According to r2SCAN meta-GGA, Ag3Ca3In8 [Immm] has a Ca 3d contribution to N(E_F) in states per eV per Ca atom of 0.24, an Ag 4d contribution to N(E_F) in states per eV per Ag atom of 0.036, an In 5s contribution to N(E_F) in states per eV per In atom of 0.036 and an In 5p contribution to N(E_F) in states per eV per In atom of 0.24.
According to r2SCAN meta-GGA, SrIn [Fdd2] has a Sr 4d contribution to N(E_F) in states per eV per Sr atom of 0.15, an In 5s contribution to N(E_F) in states per eV per In atom of 0.016 and an In 5p contribution to N(E_F) in states per eV per In atom of 0.13.
At the r2SCAN meta-GGA level, Rh5Zn2Zr [I4/mmm] shows a Zr 4d contribution to N(E_F) in states per eV per Zr atom of 0.28, a Rh 4d contribution to N(E_F) in states per eV per Rh atom of 0.56 and a Zn 3d contribution to N(E_F) in states per eV per Zn atom of 0.016.
At the r2SCAN meta-GGA level, ScTi2 [P-62m] shows a Sc 3d contribution to N(E_F) in states per eV per Sc atom of 0.48 and a Ti 3d contribution to N(E_F) in states per eV per Ti atom of 0.65.
According to r2SCAN meta-GGA, CoRh2Pt8 [C2/m] has a Co 3d contribution to N(E_F) in states per eV per Co atom of 0.85, a Rh 4d contribution to N(E_F) in states per eV per Rh atom of 1.62 and a Pt 5d contribution to N(E_F) in states per eV per Pt atom of 1.01.
At the r2SCAN meta-GGA level, Ca3Mg9Pd2 [Immm] shows a Ca 3d contribution to N(E_F) in states per eV per Ca atom of 0.68 and a Pd 4d contribution to N(E_F) in states per eV per Pd atom of 0.13.
According to r2SCAN meta-GGA, MgY5 [Cm] has an Y 4d contribution to N(E_F) in states per eV per Y atom of 0.98.
At the r2SCAN meta-GGA level, Ir13Si9Y4 [Pmmn] shows an Y 4d contribution to N(E_F) in states per eV per Y atom of 0.51, an Ir 5d contribution to N(E_F) in states per eV per Ir atom of 0.31 and a Si 3p contribution to N(E_F) in states per eV per Si atom of 0.22.